DFT results

Compound, Symmetry, Case, Method, Remark, Result
As2S3, P2_1/m, at the lattice parameters of Sb2S3, r2SCAN+D4, -, effective mass of electrons 0.15 m_e
EuMgAl3, I-4m2, -, WC, -, magnetic moment per atom 1.39 Bohr magnetons per atom
PbGe3SSe3, Cm, -2.25% uniaxial strain parallel to [010], r2SCAN+rVV10, -, strain energy Es 2.196 meV atom⁻¹; uniaxial stress (tension positive) -1.272 GPa
PdSn3Bi3, I4mm, -, LDA, -, density of electronic states g(E) within roughly 0.2 eV on either side of the Fermi level 0.538 states/eV per atom
TiFe4Ir, F-43m, up-up-down-down antiferromagnetic order, TM, -, density of electronic states g(E) within roughly 0.2 eV on either side of the Fermi level 1.227 states/eV per atom; highest spin magnetic moment among all atomic sites 1.646 μ_B; energy difference E − E(ferromagnetic start) 161.4 meV per Fe atom
Fe7Ni, Pmmm, (001)-plane biaxial strain: -2.25%, EAM (force field), -, volume 11.1 Å^3/atom
CuAl2PSe2, I-4m2, -, PBEsol, doubtful, low-frequency dielectric constant 10.3
AgCuIn2, P-6m2, -, PET-OMat-S (machine-learned potential), -, E_form 0.07 eV atom⁻¹
AlCoNi2C, P4/mmm, -, r2SCAN, -, ρ_calc 6.874 g/cm^3; average nearest-neighbor distance ⟨dNN⟩ 2.018 Å; unit cell dimension a 3.745 Å; lattice parameter c 3.708 Å; Co-site bond length averaged over the 2 nearest neighbours 1.854 Å
B7NSb6, I-4m2, -, r2SCAN, -, volume 16.3 Å^3/atom
VTeS, P2/m, AFM stacking of FM (001) layers, r2SCAN+D3(BJ), -, magnetic moment per atom 0.00 Bohr magnetons per atom
Sc2FeZn4Ge2, I4/mmm, AFM stacking of FM (110) layers, r2SCAN, -, magnetic moment per atom 0.00 Bohr magnetons per atom
Mg3Sc2Co2, C2/m, -, r2SCAN, -, unit cell dimension a 9.652 Å; length of lattice vector b 4.012 Å; lattice parameter c 6.707 Å; ρ_calc 3.624 g/cm^3; average nearest-neighbor distance ⟨dNN⟩ 2.518 Å; β (conventional cell) 97.98 °
Hf5W4, P-3m1, -, PBEsol, -, ρ_calc 16.31 g/cm^3; average nearest-neighbor distance ⟨dNN⟩ 2.700 Å; unit cell dimension a 4.732 Å; lattice parameter c 8.547 Å; Hf-site bond length averaged over the 8 nearest neighbours 2.918 Å
LaAlAs2O6, R-3, -, HSE06, -, calculated minimum vertical band gap 4.419 eV; directional harmonic mean hole mass ⟨1/mh*⟩⁻¹ 1.844 m_e
TaTi3P4, C2, P = 16 GPa, r2SCAN, -, d_max from P to its first coordination shell 2.485 Å; volume strain εV -8.188 %